When zirconium tantalum germanide (Zr2TaGe6) (space group C222) is calculated with WC, the D(E) averaged from about 0.4 eV below to about 0.4 eV above E_F is 0.337 states/eV per atom.